{"compound": "Pb2SnBr6", "space_group": "R-3m, No. 166", "method": "vdW-DF-cx", "theoretical density [g cm⁻³]": 5.38, "formation energy with respect to competing phases [meV/atom]": 33}
{"compound": "rock salt cesium fluoride", "space_group": "Fm-3m, No. 225", "method": "r2SCAN0", "magnetic moment [μB per atom]": 0.00}
{"compound": "Mg2PtO4", "space_group": "Imma, No. 74", "method": "HSE06 hybrid DFT", "computed electronic band gap [eV]": 2.92}
{"compound": "TaMoOs4Ga2", "space_group": "P4/mmm", "method": "DFT (PBE)", "mean atomic volume [Å3/atom]": 15.0}